DFT results

## magnesium tetraborate in P6122, gap: HSE06, wavelength: 150, thickness: 500
r2SCAN+rVV10 with independent particles and HSE06's gap, at 150 nm results
sub-direct-gap refractive index n(150 nm): 1.85
birefringence Δn at 150 nm for a photon energy below the direct gap: 0.009